Simulation summary

PdNiSi2 [P21/m], (010) surface, 3.4 Å film by GGA-PBEsol -> surface energy σ 1.78 J m-2
ZrCs2PAs (100) [Immm], d_slab = 7.8 Å by GGA-PBE -> surface energy σ 0.25 J m-2
AlCu5 (100) [C2/m], d_slab = 12.7 Å by EAM (force field) -> surface energy σ 1.30 J m-2
rutile (TiO2), (001) surface, d_slab = 4.4 Å by MACE-MPA-0 (machine-learned potential) -> surface energy σ 1.74 J m-2 [experimental value: TiO2 (rutile, P42/mnm): mean surface energy 2.2 J/m² (surface enthalpy)]
InPd2As (100) [Pmn21], d_slab = 7.1 Å by LDA -> surface energy σ 1.28 J m-2
chalcopyrite SnBeAs2 (110) [I-42d], d_slab = 15.8 Å by GGA-PBEsol -> surface energy σ 0.85 J m-2
α-cristobalite SiO2 (100), d_slab = 7.6 Å by GGA-PBE -> surface energy σ 0.52 J m-2 [experimental value: SiO2 (amorphous): mean surface energy 0.27 J/m² (surface enthalpy)]
AgLiSe (100) [P21], d_slab = 12.3 Å by GGA-PBEsol -> surface energy σ 0.42 J m-2
B2 CuPd (110), d_slab = 18.8 Å by PET-MAD-S 1.6 (machine-learned potential) -> surface energy σ 1.65 J m-2
ZnGePAs [R3m], (11-20) surface, 4.0 Å film by GGA-PBE -> surface energy σ 0.34 J m-2
NiPtRu2 (110) [P4mm], d_slab = 3.8 Å by GGA-PBEsol (remark: doubtful: it includes the strain energy of another functional's geometry) -> surface energy σ 2.81 J m-2
rock-salt TiC [Fm-3m], (001) surface, 4.3 Å film by BLYP -> surface energy σ 1.37 J m-2 [experimental value: TiC (Fm-3m): mean surface energy 1.19 J/m² (polycrystal)]
TiHgN2 (11-20) [P3m1], d_slab = 5.1 Å by AM05 -> surface energy σ 1.25 J m-2
zinc-blende InP (110), d_slab = 14.5 Å by Vashishta (force field) -> surface energy σ 0.60 J m-2 [experimental value: surface energy 0.86 J/m² ((110) face, fracture surface energy)]
NbTaAsP (100) [Imm2], d_slab = 5.0 Å by PET-OMat-S (machine-learned potential) -> surface energy σ 2.32 J m-2
Cd2Zn3S3Se2 [R3m], (11-20) surface, 5.9 Å film by GGA-PBE (remark: doubtful: it includes the strain energy of another functional's geometry) -> surface energy σ 0.32 J m-2
Sn2Ge3S2Te3 (010) [Cm], d_slab = 6.2 Å by GGA-PBEsol -> surface energy σ 0.44 J m-2
β-Sn3N4 [P63/m], (0001) surface, 8.7 Å film by LAK (remark: doubtful: it includes the strain energy of another functional's geometry) -> surface energy σ 1.86 J m-2
BiPt2Lu2Sb (11-20) [R3m], d_slab = 9.2 Å by GGA-PBEsol -> surface energy σ 1.26 J m-2
NbTaN2 (11-20) [P-6m2], d_slab = 4.4 Å by r²SCAN (remark: doubtful: it includes the strain energy of another functional's geometry) -> surface energy σ 3.35 J m-2
PaYO4 (110) [I41/amd], d_slab = 3.8 Å by r²SCAN -> surface energy σ 1.20 J m-2
NiCoFe2 (100) [Pmma], d_slab = 7.0 Å by MEAM (force field) -> surface energy σ 2.22 J m-2
tetragonal InAgSe2 (110), d_slab = 4.4 Å by PBEsol+D3(BJ) (remark: doubtful: it includes the strain energy of another functional's geometry) -> surface energy σ 0.50 J m-2
CoNi2Cu [P4mm], (110) surface, 5.3 Å film by GGA-PBE -> surface energy σ 2.12 J m-2